Ta2SrBaO6 [P4/mmm, No. 123], V_O⁰ (site 2 of 3), 30-atom cell, from the pure elements; r²SCAN; formation energy 6.71 eV
Be10HfZr [P6/mmm], neutral Be vacancy (site 3 of 3), 36-atom cell, from the pure elements; PET-OMAD-S (machine-learned potential); formation energy 2.09 eV